Calculated properties

Ga1 Li2 Rh1 (F-43m, cubic), +2.4% biaxial strain parallel to (001), zero out-of-plane strain by MACE-MPA-0 (machine-learned potential) -> energy relative to the unstrained cell 7.612 meV/atom, mean in-plane stress, positive in tension 3.561 GPa
Ge2As2Te5 (P-3m1), +0.5% uniaxial strain along [0001] by HSE06 -> computed smallest direct gap 0.641 eV